Calculated properties

PdSi (space group Pnma), unsupported (100) film with a thickness of 0.84 nm, made, 12 atomic layers, Si termination top and bottom, bulk-truncated d_12(Si–Pd) = 0.97 Å by RPBE on rescaled r2SCAN geometries (remark: not checked against measurements) => excess energy over the bulk crystal (0 K) 0.289 eV/atom, excess energy per nominal surface area (0 K) 1.28 J/m²
MoC (space group P-6m2), Pt migration by the vacancy mechanism, on Mo's site, paired with a vacancy of Mo by r2SCAN => Bader charge of Pt (in the lowest state) 0.13 e, magnetic moment of Pt (in the lowest state) 0 μB, relaxation volume (in the lowest state) -1.4 Å³, shortest Pt-C distance (in the lowest state) 2.17 Å
MgSiO3 glass, reaction Mg-O + H2 → Mg-H + H-O of one molecule with one Mg-O bond, low-product bond of 2.02 Å, the attacked Mg in 5-fold O coordination, the leaving O linked to 1 Si and 2 Mg at 91° and 137° to the bond by transition-state theory on r2SCAN+rVV10 (remark: not checked against measurements; a learned potential made the glass; other bonds change too; may be several orders of magnitude too high; the search is unsure in glasses with a metal; counted from a lower form of the glass; no tunnelling or back reaction) => log10 of the rate per bond in s⁻¹ (in equilibrium with the gas at 1 bar, 25 °C) -31.9
diamond (C), Au_C, charge +1, spin 1, about C3v symmetry, nucleus: C with 4 C at 1.51 to 1.56 Å and 1 Au at 2.52 Å, 2.52 Å from the atom with the most spin, mean of 3 alike by r2SCAN on HSE06 geometries => net spin on the atom (in its Voronoi cell) -0.005 electrons
(001)-oriented polar orthorhombic ZrO2 (space group Pca2_1) between short-circuited (110)-oriented tungsten electrodes, 8 cation planes thick, bcc W strained to fit the film, abrupt single-domain model, polarization counted from cubic fluorite, with 1/2 F added for each outermost cation at its top interface, polarized toward the top interface, planes counted from the interface that the polarization points away from by r2SCAN+rVV10 (remark: not checked against measurements) => mean cation Bader charge in cation plane 1 2.46 e, mean cation Bader charge in cation plane 2 2.68 e, mean cation Bader charge in cation plane 3 2.68 e, mean cation Bader charge in cation plane 4 2.68 e, mean cation Bader charge in cation plane 5 2.68 e, mean cation Bader charge in cation plane 6 2.68 e
initially bare Au(111), after adsorbing 20.6 Cl per nm², 0.87 nm² cell by r2SCAN+rVV10 (remark: a lower structure may exist; a rebuilt layer, which a real surface needn't reach; from a provisional projection) => mean ICOHP of the intact back bonds to Au before the modification (surface Au bonded to 1 Cl of the added atoms) -0.66 eV, mean ICOHP of the intact back bonds to Au after the modification (surface Au bonded to 1 Cl of the added atoms) -0.69 eV
4H-CSi (space group P6_3mc), (P_C–Sc_Si) defect complex, 4H polytype, charge +1, spin 1/2, on the quasi-cubic site of C and the quasi-cubic site of Si, about Cs symmetry, nucleus: Si with 4 C at 1.86 to 1.88 Å, 1.86 Å from the atom with the most spin, mean of 2 alike by DD-PBE0 on HSE06 geometries => net spin on the atom (in its Voronoi cell) 0.002 electrons
CO(ads) on clean Re(0001), molecular adsorption, coverage 0.95 nm⁻² by RPBE => shortest bond from adsorbate C to surface Re 2.18 Å
amorphous InZnO_x (In/Zn = 2/1), In atom (bonded to 5 O; to 6 O without the defect; 2.34 Å from the defect) at an O vacancy holding two H (charge +2; as one H on metal and a hydroxyl; the missing O was bonded to 4 In; nearest metals In at 2.1 Å, In at 2.3 Å, In at 2.3 Å, In at 2.7 Å and Zn at 3.7 Å) by r2SCAN (remark: such values missed their lab check, which had only other elements; a learned potential made the glass) => quadrupole coupling C_Q of ¹¹⁵In -146 MHz, field-gradient asymmetry η 0.82
surface step Ni(CH2CHCH2)2* → Ni(CH2CHCH2)(CH2CHCH)* + H* on the Ni termination of δ-Ni2Si(100) (cell axes b < a < c) covered beforehand with 2.9 CH2CHCH2 per nm², slab area 1.05 × 10⁻¹⁴ cm² per cell by RPBE//rev-vdW-DF2 (remark: the layer rearranges into a higher form than its reference, and a lower one may exist) => energy of the transition state relative to the gas-phase reactant 2.38 eV
gaseous BCl2(AsH3), name: (arsine)dichloroboron by G0W0@ωB97X-D3(BJ)//ωB97X-D3(BJ) (remark: not checked against measurements) => binding energy of occupied level 7 (counted from the highest, with levels of like energy grouped) 13.7 eV, binding energy of occupied level 8 (counted from the highest, with levels of like energy grouped) 13.9 eV, binding energy of occupied level 9 (counted from the highest, with levels of like energy grouped) 14.3 eV, binding energy of occupied level 10 (counted from the highest, with levels of like energy grouped) 14.7 eV, binding energy of occupied level 11 (counted from the highest, with levels of like energy grouped) 15.1 eV, binding energy of occupied level 12 (counted from the highest, with levels of like energy grouped) 16.3 eV
single Si atom adsorbed on Ag(110) by transition-state theory on PBEsol with r2SCAN+rVV10's prefactor (remark: the same calculation in r2SCAN+rVV10 missed its lab check on barriers) => rate per path of hopping in the second easiest direction (25 °C) 4.4e-11 s⁻¹, rate per path of hopping in the second easiest direction (100 °C) 1.7e-06 s⁻¹, rate per path of hopping in the second easiest direction (250 °C) 0.29 s⁻¹, rate per path of hopping in the second easiest direction (400 °C) 230 s⁻¹
Si0.5Ge0.5(100)-2×1:H (one per dimer atom) after H→Cl exchange at 1.6 per nm², recoil ejection of Cl from the surface, outermost Cl atom with 1 Cl-Si bond to the surface, 4.993 eV recoil along the outward surface normal, 1.22 nm² cell, 0 K, single trajectory by r2SCAN molecular dynamics => greatest force pulling the Cl back 2.52 eV/Å, rise of the Cl at the greatest force 0.60 Å, angle of its flight from the normal (as the Cl comes clear) 18 degrees, kinetic energy of its lateral motion (as the Cl comes clear) 0.07 eV, kinetic energy of the slab (as the Cl comes clear) 0.35 eV, largest displacement in the slab (as the Cl comes clear) 0.24 Å
bare β-Ga2O3(010), surface Ga atom (bonded to 3 O, and to I of the adsorbate; 0.1 Å below the adsorbate-free surface's top heavy atom; one of 2 alike) beside reacted SiH2I2 (split into SiH2 (on O) and 2 × I (on Ga)), coverage 0.73 per nm² by HSE06 ΔSCF on r2SCAN+rVV10 geometries (remark: its lab check passed, but had no case like this; the surface is metastable, as it has a lower form; other products may be lower) => core-level Ga 2p3/2 binding-energy shift (relative to the substrate's own line) 0.43 eV
rock-salt MgO, (Al_Mg–Ti_Mg) defect complex, charge 0, spin 3/2, about C2v symmetry, nucleus: O with 5 Mg at 2.00 to 2.10 Å and 1 Ti at 2.23 Å, 2.23 Å from the atom with the most spin, mean of 2 alike, the lower in isotropic coupling's size of 2 such by HSE06 => isotropic ¹⁷O hyperfine coupling a -1.66 MHz, axial ¹⁷O hyperfine coupling b (A∥ = a + 2b) 1.23 MHz, quadrupole coupling eQVzz/h of ¹⁷O -0.12 MHz, net spin on the atom (in its Voronoi cell) 0.070 electrons, net p spin on the atom (in its PAW sphere) 0.014 electrons
gas-phase protolysis NiCp2 + HBr → NiCpBr + CpH by transition-state theory with Eckart tunneling on ωB97M-V//ωB97X-D3(BJ) (remark: this method missed its lab check on rates; part of the path wasn't followed, so the barrier may be higher) => log10 of the rate constant in cm³ molecule⁻¹ s⁻¹ (100 °C, high-pressure limit) -22.2, log10 of the rate constant in cm³ molecule⁻¹ s⁻¹ (200 °C, high-pressure limit) -20.2, log10 of the rate constant in cm³ molecule⁻¹ s⁻¹ (300 °C, high-pressure limit) -18.8, log10 of the rate constant in cm³ molecule⁻¹ s⁻¹ (400 °C, high-pressure limit) -17.9
CW2 (space group P-31m), Sb_C, most stable of the symmetry-inequivalent sites, chemical-potential limits from the pure elements or the onset of spontaneous vacancies, other compounds neglected by optB86b-vdW on r2SCAN geometries (remark: not checked against measurements) => solution energy (W-rich, Sb from bulk Sb) 7.16 eV, solution energy (C-rich, Sb from bulk Sb) 7.31 eV
gas-phase dissociative ionization e⁻ + Y(vinyl)3 → Y(vinyl)2 + C2H3⁺ + 2 e⁻ by r2SCAN-D4//ωB97X-D3(BJ) (remark: not checked against measurements) => thermochemical threshold energy at 0 K 12.05 eV
hydroxylated α-Al2O3 (0001) facet with bridge-bonded OH at a surface concentration of 15.3/nm², Zn atom (bonded to 3 O of the surface) of the adsorbed product of the step O-H* + O-ZnEt* → (O)2Zn* + C2H6 (earlier: ZnEt2 binds at O-H and loses Et as C2H6), at a coverage of 0.73/nm² by HSE06 ΔSCF on r2SCAN+rVV10 geometries (remark: not checked against measurements; the product may have lower forms) => core-level Zn 2p3/2 binding-energy shift (relative to Zn bonded to 2 C in gaseous ZnEt2) -2.56 eV
surface step AlH3(N(CH3)3)* → H* + AlH2(N(CH3)3)* on F-precovered Mo(110) (10.7 F per nm²), slab area 1.12 × 10⁻¹⁴ cm² per cell by harmonic transition-state theory on r2SCAN+rVV10//rev-vdW-DF2 (remark: the same calculation in rev-vdW-DF2 missed its lab check on clean surfaces' barriers; the layer has a lower arrangement that the search missed; the layer rearranges into a higher form than its reference, and a lower one may exist; may be too fast, as any rise to the separated fragments isn't counted) => log10 of the reaction probability per collision from the gas (300 °C, if the layer doesn't block it) 0.0
bare bixbyite In2O3(111) surface, ligand transfer O* + SOBr2 → O-SOBr* + Br*, which hands Br to a top In atom (originally bonded to 5 O), periodic surface cell, 1.78 nm² in area by rev-vdW-DF2//r2SCAN+rVV10 (remark: not checked against measurements) => adsorption energy before reaction (negative if bound) -0.90 eV, reaction energy (from the separated reactants to the product) -1.24 eV
a single W adatom on Ta(110) with Cu in a quarter of its top layer by r2SCAN+rVV10 (remark: the added element's arrangement is assumed) => energy change on exchange with a surface atom -1.974 eV
vacancy-compensated HfO2:Y (space group Pca21, 6.25 at.% Y on a cation basis, 1.56% of O sites empty, dopants filling neighboring cation planes ⊥ c in turn), tetragonal-phase-mediated homogeneous ferroelectric switching, Hf30Y2O63 supercell, zero external stress by r2SCAN+rVV10 => spontaneous polarization (half the charge switched along c) 49.6 μC/cm², mean travel of the anions relative to the cations 0.540 Å, effective charge of an anion over its travel -1.95 e
amorphous SiOCN containing 11 atomic percent hydrogen (modeled as Si40O40N18C10H14), reaction Si-N + HBr → Si-Br + H-N of one molecule with one Si-N bond, site-averaged over 3 representative bonds by r2SCAN+rVV10 (remark: barely checked against measurements; the glass is a bond-switching model; probably about 0.2 eV too low, to judge by coupled cluster on molecules; many such bonds gave no path; at some sites the attacked bond doesn't fully break) => transition-state energy (relative to the free gas and the empty glass) 1.67 eV, activation barrier (from the molecule's lowest state beside the bond) 2.18 eV
the gas-phase dissociative electron attachment e⁻ + BCl2(hmds) → BCl2⁻ + hmds, hmds: bis(trimethylsilyl)amido by B2GP-PLYP-D3(BJ)//ωB97X-D3(BJ) (remark: not checked against measurements) => thermochemical threshold energy at 0 K 4.44 eV
ordered Mg0.125Zn0.875Se (space group F-43m), Ru_Zn, atomically ordered alloy, substitution at the 4b Wyckoff site, 4 neighbouring Se atoms, average site–Se distance 2.47 Å by r2SCAN (remark: this charge state isn't settled) => Bader charge of the Ru atom (defect charge 0) 0.65 e
amorphous In-Ga oxide (In:Ga = 1:1), O atom (bonded to 4 In; 2.59 Å from the defect) at interstitial H (charge -1; as H on metal; nearest metals Ga at 1.7 Å, In at 1.9 Å, Ga at 2.9 Å, Ga at 3.0 Å and In at 3.5 Å) by r2SCAN (remark: not checked against measurements; a learned potential made the glass; usually not the lowest form at this charge; without the cell's charged background, about 0.2 eV higher per unit of positive charge; with the core hole its sign may differ) => initial-state O 1s binding-energy shift (relative to its element's mean in the defect-free film) -0.43 eV, initial-state O 1s binding-energy shift (relative to the same atom without the defect) -0.12 eV
reaction Ru(CH2CHCH2)2(cod)* → Ru(CH2CHCH2)2* + cod* on Ru(0001) precovered with 10.1 H per nm², 1.59 nm² cell, cod: 1,5-cyclooctadiene by r2SCAN+rVV10//rev-vdW-DF2 (remark: the same calculation in rev-vdW-DF2 missed its lab check on clean surfaces' barriers; the search may have missed a lower arrangement of the layer; DFT didn't follow the whole path; the clean surface's value is doubtful; it binds differently on the clean surface) => energy of the transition state less that on the clean surface, both relative to the gas 0.38 eV
diamond-cubic Ge, (Sn_Ge–H_i) defect complex, at the measured lattice, charge -1, C3v symmetry, atom: the defect's H, with 1 Ge as neighbours by r2SCAN (remark: the cell may be too small) => single-atom (Einstein) wavenumber (stiffest axis, with all other atoms held) 1419 cm-1, single-atom (Einstein) wavenumber (middle axis, with all other atoms held) 726 cm-1, single-atom (Einstein) wavenumber (softest axis, with all other atoms held) 726 cm-1
a-InGaZnO (In:Ga:Zn = 2:1:3), Zn atom (bonded to 3 O at 1.81 to 2.02 Å), no defects, quench #5 by r2SCAN with semicore states (remark: such values missed their lab check; a learned potential made the glass) => quadrupole coupling C_Q of ⁶⁷Zn 53.1 MHz
α-cristobalite SiO2(101) with 4.9 single silanols per nm², reaction O-SiH2(NEt2)* + N2H4 → O-SiH2(NHNH2)* + HNEt2 (co-reactant's ligand exchange; following O-H* + SiH2(NEt2)2 → O-SiH2(NEt2)* + HNEt2; the grafted Si is bonded to one O of the surface), 1.63 nm² cell by HSE06-D3(BJ)//r2SCAN+rVV10 with a CCSD(T) cluster correction (remark: r2SCAN+rVV10 missed its lab check on barriers; a higher saddle may lie on the way; the by-product is still bonded) => reverse barrier (from the adsorbed products) 0.09 eV
GaF3 (01-12) with one GaF3 unit added, ligand transfer F* + SiCl2(CH3)2 → Cl* + SiFCl(CH3)2, which hands Cl to the added Ga atom (originally bonded to 6 F), periodic surface cell, 2.01 nm² in area by r2SCAN+rVV10 (remark: not checked against measurements) => energy of the most strongly bound state found (relative to the separated reactants) -2.14 eV